Computed values

The (100) face of monoclinic Lu2O3 (C2/m) (17.9 Å film) was studied in DFT (PBEsol), where its electron affinity equals 1.9 eV. As measured, Lu2O3 (Ia-3) has an electron affinity of 2 eV. The (010) face of Ba2 La1 O3 (Immm) (10.6 Å film) was studied in DFT (r2SCAN), where its mean distance to the nearest neighbour equals 2.502 Å, its distance between the film's outermost nuclei equals 8.329 Å and its shortest distance between two atoms equals 2.320 Å. A Zn substitutional on Ga in Al1 Ga2 In2 Sb5 (I-4m2) (1 in 6) was studied in DFT (r2SCAN), where its substitution energy equals 0.5 eV. Ag1 Au3 Cd2 O8 (P-1) was studied in DFT (r2SCAN), where its volume equals 13 Å³ per atom.